Calculated properties

At the PET-OMAD-S (machine-learned potential) level, HfTi3Ta4Si4 (space group Amm2) shows a transverse acoustic velocity vT in polycrystalline form of 2.199 km/s and a Debye temperature ΘD from the average sound velocity of 289.2 K.